First-principles data

At the RPBE//rev-vdW-DF2 level, the reaction Ru(PhEt)(chd)* + O* → Ru(cyclo[C(CH2CH2)CHCHCHCHCH])(chd)* + OH* on Ru(10-15) precovered with 5.9 O per nm² (1.69 nm² cell, PhEt: ethylbenzene, chd: 1,3-cyclohexadiene) (remark: the barrier may be far too high, as the path may not begin at the reactant's lowest pose; the layer rearranges into a higher form than its reference, and a lower one may exist; the search may have missed a lower arrangement of the layer; the clean surface was searched harder than the layer; the clean surface's cell may differ in width) shows a transition-state energy relative to that on the clean surface, both referenced to the gas phase of 4.02 eV.
According to r2SCAN+rVV10//rev-vdW-DF2, SiH₃CH₃* → SiH₂CH₃* + H* on a RuSi(110) slab (CsCl type, Ru/Si-terminated) with a preadsorbed O coverage of 13.4 nm⁻² (slab cell with a surface area of 0.97 nm²) (remark: the same calculation in rev-vdW-DF2 missed its lab check on clean surfaces' barriers; the layer has a lower arrangement that the search missed; the surface itself rearranges; counts from the reactant's rearranged layer; the top may be too high, as its layer is in a higher form than the reactant's; may include a further rebuilding of the surface; the barrier may be too low, as DFT didn't follow the whole path; it binds differently on the clean surface) has a transition-state energy relative to that on the clean surface, both referenced to the gas phase of 2.43 eV.
At the RPBE//rev-vdW-DF2 level, the reaction AlH3(N(CH3)3)* → AlH3* + N(CH3)3* on Al-terminated γ-TiAl(110) precovered with 7.3 Br per nm² (slab cell with a surface area of 1.37 nm²) (remark: the layer has a lower arrangement that the search missed; the barrier may be too high, as the path starts above the reactants' lowest state; the saddle has no imaginary mode on a rigid slab; the surface itself rearranges; counts from the reactant's rearranged layer; the top may be too high, as its layer is in a higher form than the reactant's; may include a further rebuilding of the surface) shows a transition-state energy relative to that on the clean surface, both referenced to the gas phase of 0.47 eV.
At the r2SCAN+rVV10//rev-vdW-DF2 level, SiHCl₃(ads) → SiCl₃(ads) + H(ads) over Cp-precovered (1.9 per nm²) Co/Si-terminated CoSi(100) (slab cell with a surface area of 1.56 nm²) (remark: the same calculation in rev-vdW-DF2 missed its lab check on clean surfaces' barriers; the slab's lower magnetic state isn't used; it binds differently on the clean surface; the clean surface's cell may differ in width; the clean surface's value is doubtful) shows a transition-state energy relative to that on the clean surface, both referenced to the gas phase of 1.09 eV.
At the r2SCAN+rVV10//rev-vdW-DF2 level, *HCOOH → *COOH + *H on (CH₃)₃CN*-precovered Mo(110), 2.9 (CH₃)₃CN* nm⁻² (slab cell with a surface area of 1.75 nm²) (remark: the same calculation in rev-vdW-DF2 missed its lab check on clean surfaces' barriers; the clean surface's cell may differ in width) shows a transition-state energy relative to that on the clean surface, both referenced to the gas phase of 0.19 eV.
At the optB88-vdW//rev-vdW-DF2 level, the decomposition of Al(CH₃)₂Cl* to Al(CH₃)Cl* + CH₃* on Cp-covered Al/Sc-terminated Al₃Sc(111) at 3.0 Cp/nm² (slab cell with a surface area of 2.03 nm²) (remark: the same calculation in rev-vdW-DF2 missed its lab check on clean surfaces' barriers; the surface itself rearranges; may include a further rebuilding of the surface; the clean surface's cell may differ in width) shows a transition-state energy relative to that on the clean surface, both referenced to the gas phase of 0.87 eV.
According to rev-vdW-DF2, the reaction Al(C2H5)3* → Al(C2H5)2* + C2H5* on Al-terminated RuAl(100) precovered with 2.5 acac per nm² (1.61 nm² cell, acac: acetylacetonate) (remark: this method missed its lab check on clean surfaces' barriers; the clean surface's cell may differ in width) has a transition-state energy relative to that on the clean surface, both referenced to the gas phase of 0.89 eV.
According to rev-vdW-DF2, the reaction Ir(MeCp)(cod)* → Ir(cyclo[CCH2CH2CHCHCH2CH2CH])(MeCp)* + H* on Ir(211) precovered with 5.5 H per nm² (1.82 nm² cell, cod: 1,5-cyclooctadiene) (remark: this method missed its lab check on clean surfaces' barriers; the barrier may be far too high, as the path may not begin at the reactant's lowest pose; it binds differently on the clean surface) has a transition-state energy relative to that on the clean surface, both referenced to the gas phase of 1.60 eV.
At the RPBE//rev-vdW-DF2 level, H₂* dissociation to 2 H* on CoAl(110) (Al/Co termination, 7.7 CH₃/nm² precoverage) (slab cell with a surface area of 0.91 nm²) (remark: the clean surface's value is doubtful; it binds differently on the clean surface) shows a transition-state energy relative to that on the clean surface, both referenced to the gas phase of 1.32 eV.
According to rev-vdW-DF2, I transfer to the surface (SiH₂I₂* → SiH₂I* + I*) on the Si-terminated TaSi₂(101̄2) slab with a preadsorbed Br layer of 7.9 atoms nm⁻² (slab cell with a surface area of 1.53 nm²) (remark: this method missed its lab check on clean surfaces' barriers; the layer has a lower arrangement that the search missed; the surface itself rearranges; the layer rearranges into a higher form than its reference, and a lower one may exist; may include a further rebuilding of the surface; only an estimate, as no saddle converged; it binds differently on the clean surface) has a transition-state energy relative to that on the clean surface, both referenced to the gas phase of 3.09 eV.
At the RPBE//rev-vdW-DF2 level, the reaction Rh(Me-amd)(CO)2* → Rh(Me-amd)(CO)* + CO* on Rh(111) precovered with 5.1 C2H5 per nm² (1.57 nm² cell, Me-amd: N,N'-dimethylacetamidinate) shows a transition-state energy relative to that on the clean surface, both referenced to the gas phase of 2.39 eV.
According to rev-vdW-DF2, H transfer to the surface (SiH₃N(CH₃)₂* → SiH₂N(CH₃)₂* + H*) on the Si-terminated CoSi₂(111) slab with a preadsorbed Cl layer of 9.0 atoms nm⁻² (slab cell with a surface area of 1.12 nm²) (remark: this method missed its lab check on clean surfaces' barriers; the surface itself rearranges; the layer rearranges into a higher form than its reference, and a lower one may exist; may include a further rebuilding of the surface; the clean surface was searched harder than the layer; it binds differently on the clean surface; the clean surface's value is doubtful) has a transition-state energy relative to that on the clean surface, both referenced to the gas phase of 1.39 eV.
According to r2SCAN+rVV10//rev-vdW-DF2, the surface reaction SiHCl₃* → SiHCl₂* + Cl* on silicon-terminated tetragonal MoSi₂(112) precovered with 8.1 CO/nm² (slab cell with a surface area of 1.24 nm²) (remark: the same calculation in rev-vdW-DF2 missed its lab check on clean surfaces' barriers; the layer has a lower arrangement that the search missed; the barrier may be too high, as the path starts above the reactants' lowest state; the surface itself rearranges; counts from the reactant's rearranged layer; the top may be too high, as its layer is in a higher form than the reactant's; may include a further rebuilding of the surface; a lower path, on which other bonds change too, may exist; it binds differently on the clean surface) has a transition-state energy relative to that on the clean surface, both referenced to the gas phase of 1.30 eV.
At the rev-vdW-DF2 level, the reaction Ni(acac)2* → Ni(CH3C(O)CHC(CH2)O)(acac)* + H* on Ni/Si-terminated NiSi(111) precovered with 1.3 acac per nm² (1.54 nm² cell, acac: acetylacetonate) (remark: this method missed its lab check on clean surfaces' barriers; it binds differently on the clean surface) shows a transition-state energy relative to that on the clean surface, both referenced to the gas phase of 1.40 eV.
At the rev-vdW-DF2 level, the reaction TiCpCl3* → TiCpCl2* + Cl* on Si-terminated C54-TiSi2(111) precovered with 13.9 H per nm² (slab cell with a surface area of 1.36 nm²) (remark: this method missed its lab check on clean surfaces' barriers; the surface itself rearranges; may include a further rebuilding of the surface; it binds differently on the clean surface) shows a transition-state energy relative to that on the clean surface, both referenced to the gas phase of 0.47 eV.
According to r2SCAN+rVV10//rev-vdW-DF2, H transfer to the surface (SiH₃CH₃* → SiH₂CH₃* + H*) on the Si-terminated NiSi₂(111) slab with a preadsorbed Cl layer of 9.5 atoms nm⁻² (slab cell with a surface area of 1.15 nm²) (remark: the same calculation in rev-vdW-DF2 missed its lab check on clean surfaces' barriers; the surface itself rearranges; the layer rearranges into a higher form than its reference, and a lower one may exist; it binds differently on the clean surface) has a transition-state energy relative to that on the clean surface, both referenced to the gas phase of 1.14 eV.
According to rev-vdW-DF2, AlH(CH₃)₂* → AlH(CH₃)* + CH₃* on Cl-precovered, Al-terminated Al₃Ti(110) (10.0 Cl/nm²) (slab cell with a surface area of 1.4 nm²) (remark: this method missed its lab check on clean surfaces' barriers; the layer has a lower arrangement that the search missed; the surface itself rearranges; may include a further rebuilding of the surface; only an estimate, as no saddle converged; it binds differently on the clean surface; the clean surface's value is doubtful) has a transition-state energy relative to that on the clean surface, both referenced to the gas phase of 1.19 eV.
According to RPBE//rev-vdW-DF2, the reaction SiCl4* → SiCl3* + Cl* on Si-terminated Mo3Si(110) precovered with 3.7 N(CH3)2 per nm² (1.35 nm² cell) (remark: the search may have missed a lower arrangement of the layer; DFT didn't follow the whole path; the clean surface's value is doubtful) has a transition-state energy relative to that on the clean surface, both referenced to the gas phase of 1.84 eV.